Compound  Symmetry  Case  Functional  Remark  Migration energy in the (001) plane [eV]  Barrier to long-range 3D migration [eV]  Dissolution energy of Cr at the rate-limiting saddle point (reference: bulk chromium) [eV]
W2C  P-31m  Cr migration by the interstitial mechanism  r2SCAN meta-GGA  not checked against measurements  1.15  1.70  5.48